First-principles data

| crystal | space group | method | remark | ΔE_mix vs. C2/m K2HgCl4 and C2/m K2HgBr4 [meV per atom] |
|---|---|---|---|---|
| monoclinic K2HgBr2Cl2 | C2/m | r2SCAN | doubtful: the cell and its end members may not have kept one structure | 2.747 |